First-principles data

- UFeGa (space group P-62m): r²SCAN worst-axis ρ_0λ 17.4 ×10⁻¹⁶ Ω m², current spin polarisation P -46 %
- AgGeTeSe (space group P4mm): r2SCAN+rVV10 worst-axis ρ_0λ 699 ×10⁻¹⁶ Ω m²
- Ga4Al3 (space group P63/m): r²SCAN worst-axis ρ_0λ 18.4 ×10⁻¹⁶ Ω m²
- ScTiAu4 (space group P4/mmm): r²SCAN worst-axis ρ_0λ 132 ×10⁻¹⁶ Ω m²
- LaMg3Ga2 (space group Immm): r²SCAN worst-axis ρ_0λ 52.8 ×10⁻¹⁶ Ω m²
- TiNiP2 (space group Pnma): r²SCAN worst-axis ρ_0λ 22.4 ×10⁻¹⁶ Ω m²
- Ca3InO (space group P63/mmc): r²SCAN worst-axis ρ_0λ 51.8 ×10⁻¹⁶ Ω m², current spin polarisation P -60 %
- Ca2Mg5Zn4 (space group Immm): r²SCAN worst-axis ρ_0λ 19.4 ×10⁻¹⁶ Ω m²
- V6WMo5 (space group Immm): r²SCAN worst-axis ρ_0λ 7.65 ×10⁻¹⁶ Ω m²
- LaBi2O6 (space group P-31m): r²SCAN worst-axis ρ_0λ 132 ×10⁻¹⁶ Ω m²
- LaMnSi (space group P4/nmm): r²SCAN worst-axis ρ_0λ 90.0 ×10⁻¹⁶ Ω m²
- Mg3Ag2Zn (space group P4/mmm): r²SCAN worst-axis ρ_0λ 11.8 ×10⁻¹⁶ Ω m²
- Ca2Ni7InP3 (space group I-4m2): r²SCAN worst-axis ρ_0λ 116 ×10⁻¹⁶ Ω m²
- SrRh6Sb3As (space group P-6m2): r²SCAN worst-axis ρ_0λ 19.2 ×10⁻¹⁶ Ω m²
- CaPt4In6 (space group I-42m): r²SCAN worst-axis ρ_0λ 27.1 ×10⁻¹⁶ Ω m²
- La10Ge3P3 (space group P-62m): r²SCAN worst-axis ρ_0λ 38.1 ×10⁻¹⁶ Ω m²
- Ti3TaPd2 (space group P4/mmm): r²SCAN worst-axis ρ_0λ 31.8 ×10⁻¹⁶ Ω m²
- SrAu5In2 (space group Immm): r²SCAN worst-axis ρ_0λ 18.3 ×10⁻¹⁶ Ω m²
- Ta4AlC2P (space group P-6m2): r²SCAN worst-axis ρ_0λ 27.1 ×10⁻¹⁶ Ω m²
- V6W5Al (space group Cmmm): r²SCAN worst-axis ρ_0λ 14.6 ×10⁻¹⁶ Ω m²
- Ta6WRu5 (space group Immm): r²SCAN worst-axis ρ_0λ 14.9 ×10⁻¹⁶ Ω m²
- MgMo4Ir5 (space group P4/mmm): r²SCAN worst-axis ρ_0λ 14.4 ×10⁻¹⁶ Ω m²
- rhombohedral perovskite LaNiO3: r2SCAN+U worst-axis ρ_0λ 38.7 ×10⁻¹⁶ Ω m², current spin polarisation P 100 %
- Au4InSn5 (space group Immm): r²SCAN worst-axis ρ_0λ 20.5 ×10⁻¹⁶ Ω m²
- Y2Rh4Ga3 (space group Cmce): r²SCAN worst-axis ρ_0λ 52.1 ×10⁻¹⁶ Ω m²
- double perovskite Ca2CrReO6: r2SCAN+U worst-axis ρ_0λ 539 ×10⁻¹⁶ Ω m², current spin polarisation P -100 %
- Sr3Ni4Ge4 (space group Immm): r²SCAN worst-axis ρ_0λ 57.8 ×10⁻¹⁶ Ω m²
- Li3Sc2HfS6 (space group C2/m): r²SCAN worst-axis ρ_0λ 57.7 ×10⁻¹⁶ Ω m²
- CaY2Au (space group Cmcm): r²SCAN worst-axis ρ_0λ 40.9 ×10⁻¹⁶ Ω m², current spin polarisation P -27 %
- CuSc6Se5 (space group C2/m): r²SCAN worst-axis ρ_0λ 39.0 ×10⁻¹⁶ Ω m²
- La2Pd4AuGa3 (space group P-4m2): r²SCAN worst-axis ρ_0λ 27.8 ×10⁻¹⁶ Ω m²
- Ca2CoGa3 (space group P63/mmc): r²SCAN worst-axis ρ_0λ 31.2 ×10⁻¹⁶ Ω m²